Relaxed structures from a DFT study of Ir(EtCp)(chd) adsorbed on Ir(111) precovered with 5.6 NH per nm²

They can include metastable forms and reference structures, such as a clean host or a free molecule. Learned potentials proposed many of the starting structures, and made any amorphous part.

A slab (C13H26Ir151N9), relaxed in rev-vdW-DF2 with the first 100 atoms held:
199
Lattice="13.643 0 0 -6.8215 11.8152 0 0 0 32.5" pbc="T T F"
Ir 1.364 0.788 6
Ir 4.093 0.788 6
Ir 6.821 0.788 6
Ir 9.55 0.788 6
Ir 12.279 0.788 6
Ir 0 3.151 6
Ir 2.729 3.151 6
Ir 5.457 3.151 6
Ir 8.186 3.151 6
Ir 10.914 3.151 6
Ir -1.364 5.514 6
Ir 1.364 5.514 6
Ir 4.093 5.514 6
Ir 6.822 5.514 6
Ir 9.55 5.514 6
Ir -2.729 7.877 6
Ir 0 7.877 6
Ir 2.729 7.877 6
Ir 5.457 7.877 6
Ir 8.186 7.877 6
Ir -4.093 10.24 6
Ir -1.364 10.24 6
Ir 1.364 10.24 6
Ir 4.093 10.24 6
Ir 6.822 10.24 6
Ir 0 0 8.228
Ir 2.729 0 8.228
Ir 5.457 0 8.228
Ir 8.186 0 8.228
Ir 10.914 0 8.228
Ir -1.364 2.363 8.228
Ir 1.364 2.363 8.228
Ir 4.093 2.363 8.228
Ir 6.822 2.363 8.228
Ir 9.55 2.363 8.228
Ir -2.729 4.726 8.228
Ir 0 4.726 8.228
Ir 2.729 4.726 8.228
Ir 5.457 4.726 8.228
Ir 8.186 4.726 8.228
Ir -4.093 7.089 8.228
Ir -1.364 7.089 8.228
Ir 1.364 7.089 8.228
Ir 4.093 7.089 8.228
Ir 6.821 7.089 8.228
Ir -5.457 9.452 8.228
Ir -2.729 9.452 8.228
Ir 0 9.452 8.228
Ir 2.729 9.452 8.228
Ir 5.457 9.452 8.228
Ir 0 1.575 10.456
Ir 2.729 1.575 10.456
Ir 5.457 1.575 10.456
Ir 8.186 1.575 10.456
Ir 10.914 1.575 10.456
Ir -1.364 3.938 10.456
Ir 1.364 3.938 10.456
Ir 4.093 3.938 10.456
Ir 6.822 3.938 10.456
Ir 9.55 3.938 10.456
Ir -2.729 6.301 10.456
Ir 0 6.301 10.456
Ir 2.729 6.301 10.456
Ir 5.457 6.301 10.456
Ir 8.186 6.301 10.456
Ir -4.093 8.665 10.456
Ir -1.364 8.665 10.456
Ir 1.364 8.665 10.456
Ir 4.093 8.665 10.456
Ir 6.821 8.665 10.456
Ir -5.457 11.027 10.456
Ir -2.729 11.027 10.456
Ir 0 11.027 10.456
Ir 2.729 11.027 10.456
Ir 5.457 11.027 10.456
Ir 1.364 0.788 12.684
Ir 4.093 0.788 12.684
Ir 6.821 0.788 12.684
Ir 9.55 0.788 12.684
Ir 12.279 0.788 12.684
Ir 0 3.151 12.684
Ir 2.729 3.151 12.684
Ir 5.457 3.151 12.684
Ir 8.186 3.151 12.684
Ir 10.914 3.151 12.684
Ir -1.364 5.514 12.684
Ir 1.364 5.514 12.684
Ir 4.093 5.514 12.684
Ir 6.822 5.514 12.684
Ir 9.55 5.514 12.684
Ir -2.729 7.877 12.684
Ir 0 7.877 12.684
Ir 2.729 7.877 12.684
Ir 5.457 7.877 12.684
Ir 8.186 7.877 12.684
Ir -4.093 10.24 12.684
Ir -1.364 10.24 12.684
Ir 1.364 10.24 12.684
Ir 4.093 10.24 12.684
Ir 6.822 10.24 12.684
Ir 2.727 0.008 14.908
Ir 8.191 0.003 14.9
Ir 10.91 0.001 14.883
Ir -1.363 2.373 14.906
Ir 1.352 2.358 14.907
Ir 4.095 2.38 14.905
Ir 6.823 2.364 14.887
Ir 9.556 2.358 14.902
Ir 0.005 4.737 14.921
Ir 2.72 4.732 14.883
Ir 5.453 4.72 14.913
Ir 8.187 4.736 14.909
Ir 10.907 4.722 14.905
Ir -4.087 7.098 14.919
Ir -1.371 7.09 14.883
Ir 1.36 7.076 14.919
Ir 4.094 7.099 14.908
Ir 6.814 7.087 14.91
Ir -2.737 9.442 14.918
Ir 0.001 9.447 14.886
Ir 2.721 9.448 14.906
Ir 5.462 9.462 14.919
Ir 8.18 9.456 14.886
Ir -1.372 11.81 14.904
Ir 6.816 11.804 14.918
Ir 5.456 1.528 17.076
Ir 0.002 1.553 17.109
Ir 2.745 1.584 17.114
Ir -1.354 3.947 17.113
Ir 6.841 3.932 17.148
Ir 9.545 3.907 17.131
Ir 5.466 6.275 17.109
Ir 8.201 6.305 17.118
Ir 1.371 8.641 17.116
Ir 4.11 8.678 17.111
Ir -2.676 11.026 17.121
Ir 0.02 11.076 17.058
Ir 8.228 1.517 17.166
Ir 10.933 1.6 17.15
Ir 1.349 3.904 17.152
Ir -2.743 6.269 17.153
Ir 2.753 6.332 17.152
Ir 6.809 8.633 17.157
Ir -1.342 8.689 17.157
Ir 2.662 11.023 17.169
Ir -5.428 11.058 17.157
Ir 4.178 3.896 17.295
Ir 0.091 6.25 17.306
Ir -3.997 8.617 17.303
Ir 5.54 10.981 17.3
N 12.299 0.86 18.436
N 2.687 3.099 18.435
N 8.187 3.115 18.414
N -1.413 5.461 18.437
N 4.118 5.59 18.435
N 8.145 7.825 18.439
N 0.024 7.948 18.437
N 4.015 10.203 18.419
N -4.041 10.32 18.424
H 8.208 3.128 19.439
H 3.995 10.165 19.442
H -4.007 10.365 19.448
H 12.315 0.896 19.459
H 2.67 3.088 19.46
H -1.434 5.427 19.46
H 4.143 5.615 19.458
H 8.127 7.8 19.462
H 0.042 7.989 19.461
H 5.692 2.015 19.578
H 0.264 10.377 19.776
C 5.642 1.12 20.213
H 3.438 1.082 20.457
H -1.805 9.574 20.491
H 7.761 0.921 20.561
H 5.694 4.18 20.558
C 4.394 0.622 20.717
H 6.414 5.796 20.724
C 6.793 0.444 20.761
C 0.018 10.745 20.794
C 5.93 4.978 21.278
C -1.331 10.193 21.281
H 0.84 10.423 21.456
C -2.258 11.345 21.65
H 4.983 5.363 21.692
H 7.805 4.138 21.96
H -1.197 9.542 22.16
H -3.151 11.058 22.219
Ir 5.603 1.287 22.332
C 6.837 4.45 22.39
H 7.073 5.272 23.091
C 6.27 3.299 23.168
H 4.059 3.71 23.276
C 4.904 3.08 23.545
H 8.111 2.094 23.618
C 7.035 2.217 23.728
C 4.829 1.876 24.319
C 6.163 1.346 24.461
H 3.929 1.458 24.762
H 6.456 0.471 25.033

A slab (H9Ir150N9), relaxed in rev-vdW-DF2 with the first 100 atoms held:
168
Lattice="13.643 0 0 -6.8215 11.8152 0 0 0 32.5" pbc="T T F"
Ir 1.364 0.788 6
Ir 4.093 0.788 6
Ir 6.821 0.788 6
Ir 9.55 0.788 6
Ir 12.279 0.788 6
Ir 0 3.151 6
Ir 2.729 3.151 6
Ir 5.457 3.151 6
Ir 8.186 3.151 6
Ir 10.914 3.151 6
Ir -1.364 5.514 6
Ir 1.364 5.514 6
Ir 4.093 5.514 6
Ir 6.822 5.514 6
Ir 9.55 5.514 6
Ir -2.729 7.877 6
Ir 0 7.877 6
Ir 2.729 7.877 6
Ir 5.457 7.877 6
Ir 8.186 7.877 6
Ir -4.093 10.24 6
Ir -1.364 10.24 6
Ir 1.364 10.24 6
Ir 4.093 10.24 6
Ir 6.822 10.24 6
Ir 0 0 8.228
Ir 2.729 0 8.228
Ir 5.457 0 8.228
Ir 8.186 0 8.228
Ir 10.914 0 8.228
Ir -1.364 2.363 8.228
Ir 1.364 2.363 8.228
Ir 4.093 2.363 8.228
Ir 6.822 2.363 8.228
Ir 9.55 2.363 8.228
Ir -2.729 4.726 8.228
Ir 0 4.726 8.228
Ir 2.729 4.726 8.228
Ir 5.457 4.726 8.228
Ir 8.186 4.726 8.228
Ir -4.093 7.089 8.228
Ir -1.364 7.089 8.228
Ir 1.364 7.089 8.228
Ir 4.093 7.089 8.228
Ir 6.821 7.089 8.228
Ir -5.457 9.452 8.228
Ir -2.729 9.452 8.228
Ir 0 9.452 8.228
Ir 2.729 9.452 8.228
Ir 5.457 9.452 8.228
Ir 0 1.575 10.456
Ir 2.729 1.575 10.456
Ir 5.457 1.575 10.456
Ir 8.186 1.575 10.456
Ir 10.914 1.575 10.456
Ir -1.364 3.938 10.456
Ir 1.364 3.938 10.456
Ir 4.093 3.938 10.456
Ir 6.822 3.938 10.456
Ir 9.55 3.938 10.456
Ir -2.729 6.301 10.456
Ir 0 6.301 10.456
Ir 2.729 6.301 10.456
Ir 5.457 6.301 10.456
Ir 8.186 6.301 10.456
Ir -4.093 8.665 10.456
Ir -1.364 8.665 10.456
Ir 1.364 8.665 10.456
Ir 4.093 8.665 10.456
Ir 6.821 8.665 10.456
Ir -5.457 11.027 10.456
Ir -2.729 11.027 10.456
Ir 0 11.027 10.456
Ir 2.729 11.027 10.456
Ir 5.457 11.027 10.456
Ir 1.364 0.788 12.684
Ir 4.093 0.788 12.684
Ir 6.821 0.788 12.684
Ir 9.55 0.788 12.684
Ir 12.279 0.788 12.684
Ir 0 3.151 12.684
Ir 2.729 3.151 12.684
Ir 5.457 3.151 12.684
Ir 8.186 3.151 12.684
Ir 10.914 3.151 12.684
Ir -1.364 5.514 12.684
Ir 1.364 5.514 12.684
Ir 4.093 5.514 12.684
Ir 6.822 5.514 12.684
Ir 9.55 5.514 12.684
Ir -2.729 7.877 12.684
Ir 0 7.877 12.684
Ir 2.729 7.877 12.684
Ir 5.457 7.877 12.684
Ir 8.186 7.877 12.684
Ir -4.093 10.24 12.684
Ir -1.364 10.24 12.684
Ir 1.364 10.24 12.684
Ir 4.093 10.24 12.684
Ir 6.822 10.24 12.684
Ir 2.727 0.007 14.906
Ir 8.189 0.002 14.899
Ir 10.909 0.001 14.883
Ir -1.363 2.372 14.905
Ir 1.353 2.358 14.909
Ir 4.095 2.38 14.905
Ir 6.822 2.364 14.888
Ir 9.554 2.357 14.903
Ir 0.005 4.737 14.921
Ir 2.721 4.731 14.884
Ir 5.453 4.72 14.91
Ir 8.186 4.735 14.909
Ir 10.907 4.722 14.904
Ir -4.088 7.097 14.918
Ir -1.371 7.091 14.884
Ir 1.36 7.076 14.921
Ir 4.094 7.099 14.908
Ir 6.814 7.087 14.909
Ir -2.737 9.444 14.921
Ir 0 9.449 14.889
Ir 2.72 9.448 14.906
Ir 5.462 9.462 14.918
Ir 8.18 9.456 14.885
Ir -1.372 11.811 14.905
Ir 6.816 11.804 14.917
Ir 5.456 1.529 17.079
Ir 0.002 1.552 17.107
Ir 2.747 1.584 17.113
Ir 10.933 1.599 17.149
Ir -1.354 3.946 17.112
Ir 6.841 3.93 17.147
Ir 9.546 3.908 17.13
Ir 5.467 6.274 17.108
Ir 8.202 6.305 17.115
Ir 1.371 8.643 17.118
Ir 4.111 8.678 17.11
Ir -2.673 11.031 17.129
Ir 0.019 11.081 17.062
Ir 8.225 1.517 17.169
Ir 1.349 3.904 17.153
Ir -2.744 6.269 17.152
Ir 2.754 6.332 17.154
Ir 6.809 8.633 17.156
Ir -1.341 8.689 17.156
Ir 2.66 11.024 17.169
Ir -5.429 11.057 17.153
Ir 4.179 3.892 17.297
Ir 0.092 6.251 17.307
Ir -3.998 8.616 17.297
Ir 5.54 10.981 17.298
N 12.299 0.86 18.435
N 2.685 3.096 18.433
N 8.189 3.116 18.411
N -1.413 5.46 18.435
N 4.123 5.586 18.437
N 8.145 7.825 18.436
N 0.023 7.95 18.437
N 4.016 10.203 18.416
N -4.044 10.316 18.419
H 8.199 3.121 19.434
H 3.997 10.168 19.439
H -4.029 10.346 19.442
H 12.314 0.895 19.458
H 2.671 3.061 19.456
H -1.436 5.423 19.458
H 4.15 5.612 19.46
H 8.121 7.79 19.459
H 0.044 7.988 19.46
